Calculations on orthorhombic Ta<sub>5</sub>P<sub>3</sub> (Pnma) with r2SCAN meta-GGA yield a Fermi-level DOS projected onto Ta 5d orbitals (per eV per Ta atom) of 0.63 and a Fermi-level DOS projected onto P 3p orbitals (per eV per P atom) of 0.091.
With r2SCAN meta-GGA, we obtain for tetragonal CuPd<sub>5</sub>P (P4/mmm) a Fermi-level DOS projected onto Pd 4d orbitals (per eV per Pd atom) of 0.28, a Fermi-level DOS projected onto Cu 3d orbitals (per eV per Cu atom) of 0.35 and a Fermi-level DOS projected onto P 3p orbitals (per eV per P atom) of 0.41.
With r2SCAN meta-GGA, we obtain for tetragonal Ga<sub>2</sub>PtPd<sub>9</sub> (P4/mmm) a Fermi-level DOS projected onto Pd 4d orbitals (per eV per Pd atom) of 0.96, a Fermi-level DOS projected onto Pt 5d orbitals (per eV per Pt atom) of 1.12, a Fermi-level DOS projected onto Ga 4s orbitals (per eV per Ga atom) of 0.11 and a Fermi-level DOS projected onto Ga 4p orbitals (per eV per Ga atom) of 0.10.
Calculations on BaRhIrSi2 (I-4m2) with r2SCAN meta-GGA yield a Fermi-level DOS projected onto Ba 5d orbitals (per eV per Ba atom) of 0.19, a Fermi-level DOS projected onto Rh 4d orbitals (per eV per Rh atom) of 0.16, a Fermi-level DOS projected onto Ir 5d orbitals (per eV per Ir atom) of 0.16 and a Fermi-level DOS projected onto Si 3p orbitals (per eV per Si atom) of 0.19.
With r2SCAN+rVV10, we obtain for triclinic C<sub>8</sub>H<sub>10</sub>N<sub>2</sub>OS (P-1) an electron DOS mass m<sub>de</sub> of 4.5 m_e, an effective density of states in the conduction band at 300 K of 2.4e+20 per cm³, a splitting between the lowest and second-lowest conduction bands of 0.04 eV, a hole mass of 4.2 m_e, a hole density-of-states effective mass of 6.0 m_e and a N<sub>V</sub> (300 K) of 3.7e+20 per cm³.
With r2SCAN meta-GGA, we obtain for rhombohedral RuInF<sub>6</sub> (R-3) an asymptotic Curie temperature of -0.84 K.
With r2SCAN meta-GGA, we obtain for α-trimagnesium diarsenide a Bader volume averaged over Mg sites of 7.1 Å^3 and a Bader volume averaged over As sites of 48.4 Å^3.
Calculations on orthorhombic SnPtPr (Pnma) with r2SCAN meta-GGA yield a Sn 5p orbital occupancy per atom of 2.8 and a normalized first moment of the occupied Sn 5p projected density of states about E<sub>F</sub> of -2.77 eV.
With r2SCAN meta-GGA, we obtain for V11Ir (Immm) an unscreened Drude plasma frequency ħω_p of 5.70 eV, a lowest bare plasma energy over all polarisations of 5.17 eV, a position of the lowest plasmon resonance of 10.67 eV, a total solar absorptance of an opaque surface of 36 %, a visible light transmission (VLT) through a 10 nm film of 17 % and an energy width ΔE of the hyperbolic window of 0.00 eV.
Calculations on orthorhombic FeNb<sub>4</sub>C<sub>2</sub> (Cmcm) with r2SCAN + spin-orbit coupling yield an orbital magnetic moment of iron with spins along the b axis of 0.060 Bohr magnetons and an orbital moment per Fe atom (M ∥ a) of 0.059 Bohr magnetons.
Calculations on hexagonal BiCuBa (P-6m2) with r2SCAN+rVV10 yield a wavelength of the dip in reflectivity of 470 nm and a reflectance R(λ<sub>dip</sub>) of 35 %.
Calculations on orthorhombic Bi<sub>2</sub>GaY<sub>5</sub> (Pnma) with r2SCAN+rVV10 yield a size of the spin moment per yttrium atom with spin-orbit interaction included of 0.15 Bohr magnetons and a total spin magnetic moment with spin-orbit coupling of 1.93 μB per formula unit.